A neutral Nb-on-V antisite in Ta2NbVN4 (Pmm2) (32-atom cell) was studied in r2SCAN-L, where its density of states within about 0.4 eV of the Fermi energy equals 0.112 states/eV per atom.

TiNi2Si2 (I4/mmm) was studied in GGA-PBEsol, where its bulk modulus B equals 181 GPa.